Nb<sub>6</sub>NiCu (space group #139); DFT-PBEsol (remark: without LO-TO splitting); highest optical phonon frequency at Γ 236 cm^-1
MgZn3SeTe3 (space group Cm); DFT-PBEsol (remark: without LO-TO splitting); highest optical phonon frequency at Γ 287 cm^-1
W<sub>5</sub>RuIr<sub>4</sub> (space group #123); PET-OMat-S (machine-learned potential) (remark: without LO-TO splitting); highest optical phonon frequency at Γ 205 cm^-1
NiCuAl<sub>4</sub> (space group #164); MACE-MPA-0 (machine-learned potential) (remark: without LO-TO splitting); highest optical phonon frequency at Γ 303 cm^-1
Cu<sub>2</sub>TeBr<sub>6</sub> (space group #148); rVV10 (remark: without LO-TO splitting); highest optical phonon frequency at Γ 193 cm^-1
zinc-blende beryllium polonide; PET-MAD-S 1.6 (machine-learned potential) (remark: without LO-TO splitting); highest optical phonon frequency at Γ 416 cm^-1
Hf<sub>2</sub>IrPd (space group #63); PET-OMat-S (machine-learned potential) (remark: without LO-TO splitting); highest optical phonon frequency at Γ 171 cm^-1
Ac2S2Te (space group P-3m1); DFT-PBEsol (remark: without LO-TO splitting); highest optical phonon frequency at Γ 244 cm^-1
Fe<sub>2</sub>Co<sub>3</sub>Pd<sub>3</sub> (space group #156); DFT (r2SCAN) (remark: without LO-TO splitting); highest optical phonon frequency at Γ 298 cm^-1
CoNiCu<sub>2</sub> (space group #187); DFT-PBEsol (remark: without LO-TO splitting); highest optical phonon frequency at Γ 286 cm^-1
MgBe<sub>2</sub>Te<sub>3</sub> (space group #9); PET-OMat-S+D3(BJ) (machine-learned potential) (remark: without LO-TO splitting); highest optical phonon frequency at Γ 478 cm^-1
TaIrRh (space group #194); PET-OMAD-S (machine-learned potential) (remark: without LO-TO splitting); highest optical phonon frequency at Γ 226 cm^-1
Cd2Hg3Te5 (space group Imm2); DFT-PBEsol (remark: without LO-TO splitting); highest optical phonon frequency at Γ 151 cm^-1
Fe<sub>2</sub>Zr<sub>3</sub>Si<sub>4</sub> (space group #12); SevenNet-0 (machine-learned potential) (remark: without LO-TO splitting); highest optical phonon frequency at Γ 437 cm^-1
Hf2ZrCo3 (space group P4/mmm); DFT (r2SCAN) (remark: doubtful; without LO-TO splitting); highest optical phonon frequency at Γ 225 cm^-1
Fe<sub>6</sub>ZrGe<sub>4</sub> (space group #166); DFT-PBEsol (remark: not the ground state; without LO-TO splitting); highest optical phonon frequency at Γ 334 cm^-1
TaRuSi (space group #62); PET-MAD-S 1.6 (machine-learned potential) (remark: without LO-TO splitting); highest optical phonon frequency at Γ 378 cm^-1
MnFe<sub>4</sub>Ni<sub>5</sub> (space group #83); MACE-MPA-0 (machine-learned potential) (remark: without LO-TO splitting); highest optical phonon frequency at Γ 256 cm^-1
NbSeTe (space group #160); rVV10 (remark: without LO-TO splitting); highest optical phonon frequency at Γ 262 cm^-1
AuAg<sub>4</sub>Sn (space group #38); DFT-PBEsol (remark: without LO-TO splitting); highest optical phonon frequency at Γ 164 cm^-1
In4S3Se3 (space group Pm); PET-OMat-S+D3(BJ) (machine-learned potential) (remark: without LO-TO splitting); highest optical phonon frequency at Γ 338 cm^-1
SrCoNi<sub>2</sub> (space group #166); MACE-MPA-0 (machine-learned potential) (remark: without LO-TO splitting); highest optical phonon frequency at Γ 241 cm^-1
MgIn<sub>4</sub>Ga<sub>4</sub> (space group #139); PET-OMat-S (machine-learned potential) (remark: doubtful: it relaxed to a cell whose proportions differ from the given one's by over 8%; without LO-TO splitting); highest optical phonon frequency at Γ 174 cm^-1
RbMgMnCl<sub>6</sub> (space group #5); DFT-PBEsol (remark: without LO-TO splitting); highest optical phonon frequency at Γ 357 cm^-1
PdNi2InSb (space group P3m1); DFT-PBEsol (remark: without LO-TO splitting); highest optical phonon frequency at Γ 275 cm^-1
W<sub>3</sub>MoC<sub>4</sub> (space group #187); DFT-PBEsol (remark: without LO-TO splitting); highest optical phonon frequency at Γ 751 cm^-1
Ni<sub>5</sub>As<sub>2</sub> (space group #72); DFT-PBEsol (remark: without LO-TO splitting); highest optical phonon frequency at Γ 329 cm^-1
CoRhF<sub>6</sub> (space group #148); CHGNet 0.3.0 (machine-learned potential) (remark: without LO-TO splitting); highest optical phonon frequency at Γ 427 cm^-1
Ba<sub>2</sub>Al (space group #12); PET-MAD-S 1.6 (machine-learned potential) (remark: without LO-TO splitting); highest optical phonon frequency at Γ 266 cm^-1
Sc<sub>4</sub>O<sub>5</sub> (space group #87); DFT-PBEsol (remark: without LO-TO splitting); highest optical phonon frequency at Γ 474 cm^-1
Ca<sub>4</sub>La<sub>2</sub>As<sub>3</sub>O<sub>2</sub> (space group #139); DFT-PBEsol (remark: without LO-TO splitting); highest optical phonon frequency at Γ 414 cm^-1
MnPt2Sn4 (space group R-3m); DFT-PBEsol (remark: without LO-TO splitting); highest optical phonon frequency at Γ 247 cm^-1